Calculated properties

[r²SCAN] M'-fergusonite HoTaO₄: highest polar longitudinal frequency = 833 cm-1
[r²SCAN] RbNdP₄O₁₂ (space group C2/c): highest polar longitudinal frequency = 1350 cm-1
[r²SCAN] strontium tantalum oxide Sr₂Ta₂O₇ (space group Fd3̄m): highest polar longitudinal frequency = 731 cm-1
[r2SCAN and r2SCAN+rVV10] PdGeO₄ (space group C2/m): highest polar longitudinal frequency = 678 cm-1
[r²SCAN] SiPN₃ (space group Cc): highest polar longitudinal frequency = 1487 cm-1
[r2SCAN+U+rVV10 and HSE06] gamma-FeO(OH) (space group Cmc21): highest polar longitudinal frequency = 3286 cm-1
[r²SCAN] CaPdSeO₆ (space group P312): highest polar longitudinal frequency = 710 cm-1
[r²SCAN] Ca₃SiO (space group Imma): highest polar longitudinal frequency = 396 cm-1
[r2SCAN and r2SCAN+rVV10] C₈H₁₄O₁₂Sr₂ (space group P2₁/c): highest polar longitudinal frequency = 3639 cm-1
[r2SCAN and r2SCAN+rVV10] PbC₁₀N₂H₈Br₂ (space group C2/m): highest polar longitudinal frequency = 3198 cm-1
[r²SCAN] Zr₃O₃N₂ (space group Cm): highest polar longitudinal frequency = 796 cm-1
[r²SCAN] LiCa₂SiN₃ (space group P2₁/c): highest polar longitudinal frequency = 950 cm-1
[r2SCAN and HSE06] Dy2Cu(SO4)2(TeO3)2 (space group P-1): highest polar longitudinal frequency = 1252 cm-1
[r2SCAN and r2SCAN+rVV10] SrCd2As2 (space group P-3m1): highest polar longitudinal frequency = 204 cm-1
[r2SCAN+U and HSE06] magnesium nickel oxide Mg₅NiO₆ (space group C2/m): highest polar longitudinal frequency = 703 cm-1
[r²SCAN] barium tungsten oxide Ba₃WO₆ (space group R3̄): highest polar longitudinal frequency = 642 cm-1
[r2SCAN and r2SCAN+rVV10] Ge7F16 (space group Cc): highest polar longitudinal frequency = 640 cm-1
[r²SCAN] BaPd(IO₃)₄ (space group P1): highest polar longitudinal frequency = 816 cm-1
[r²SCAN] calcium zirconium sulfide Ca₂ZrS₄ (space group Pbam): highest polar longitudinal frequency = 368 cm-1
[r2SCAN+U and HSE06] AgFe(SeO₃)₂ (space group Pna2₁): highest polar longitudinal frequency = 821 cm-1
[r2SCAN and r2SCAN+rVV10] Bi₂GeTe₄ (space group R3̄m): highest polar longitudinal frequency = 155 cm-1
[r2SCAN and r2SCAN+rVV10] ordered InSe₀.₅S₀.₅ (space group P3m1): highest polar longitudinal frequency = 367 cm-1
[r2SCAN and r2SCAN+rVV10] ordered BaTe₀.₅Se₀.₅ (space group R3̄m): highest polar longitudinal frequency = 159 cm-1
[r2SCAN+U and HSE06] MnGe(BO₃)₂ (space group R3̄): highest polar longitudinal frequency = 1419 cm-1
[r2SCAN and r2SCAN+rVV10] tetradymite-type Bi₂TeSe₂: highest polar longitudinal frequency = 166 cm-1
[r2SCAN and r2SCAN+rVV10] strontium bismuth oxide Sr₄Bi₂O (space group P2₁/m): highest polar longitudinal frequency = 437 cm-1
[r²SCAN] Lu₂Si₂O₇ (space group P2₁/c): highest polar longitudinal frequency = 1177 cm-1
[r2SCAN and r2SCAN+rVV10] Sn2S3 (space group P21/m): highest polar longitudinal frequency = 326 cm-1
[r2SCAN and r2SCAN+rVV10] Ba2MgAl2As4 (space group C2/m): highest polar longitudinal frequency = 402 cm-1
[r2SCAN and r2SCAN+rVV10] mercury beryllium telluride Hg₃BeTe₄ (space group P4̄3m): highest polar longitudinal frequency = 404 cm-1
[r2SCAN+U and HSE06] Ca2MnNbO6 (space group P21/c): highest polar longitudinal frequency = 805 cm-1
[r²SCAN] Na₄Ga₃Ge₃O₁₂Cl sodalite: highest polar longitudinal frequency = 854 cm-1